{"compound": "OH/H-terminated Si0.5Ge0.5(100), OH on dimer Si and H on dimer Ge, on alternate sides of the row", "system": "recoil ejection of Si(OH) from the surface, Si(OH) with 3 Si-Ge bonds to the surface given a translational kick straight out along the normal, its Si starting 2.10 Å under the highest atom, in a 1.22 nm² cell at 0 K", "method": "r2SCAN molecular dynamics", "remark": "not checked against measurements", "outward kinetic energy left to the Si(OH) once it has escaped (estimated after a recoil of 7.605 eV) [eV]": 0.36, "outward kinetic energy left to the Si(OH) once it has escaped (estimated after a recoil of 8.288 eV) [eV]": 1.16}